First-principles data

compound & space group & case & theory & result \\
\hline
BiSbO$_4$ & Cmmm, orthorhombic & +2.4% uniaxial strain along [010] & DFT-PBEsol & theoretical smallest direct gap 1.885 eV \\
ordered Ge$_{0.5}$Sn$_{0.5}$O$_2$ & F$\bar{4}$3m, cubic & - & PBE0@PBE & theoretical smallest direct gap 4.738 eV \\
CaMnS$_3$ & P6$_3$mc, hexagonal & on the lattice of SrMnS3 & DFT (LDA) & magnetic moment 0.58 μB/atom \\
Cs$_3$TaNb$_2$O$_9$ & P4mm, tetragonal & - & DFT-PBEsol & lowest optical phonon at the zone centre (negative if imaginary) 36.42 cm⁻¹ \\
Ti$_5$C$_2$N$_3$ & C2/m, monoclinic & - & PBE+SOC & density of states within about 0.2 eV of the Fermi level 0.348 states/eV per atom \\
Li8VO6 & R-3 & - & TPSS & magnetic moment 0.07 μB/atom \\
Sn3GeSi2N8 & Pm & -2% uniaxial strain along [001] & SevenNet-0 (machine-learned potential) & volume 13.8 Å³/atom \\
ordered Ge$_{0.5}$Si$_{0.5}$C & R3m, rhombohedral & - & PBE0@PBE & theoretical band gap 2.94 eV \\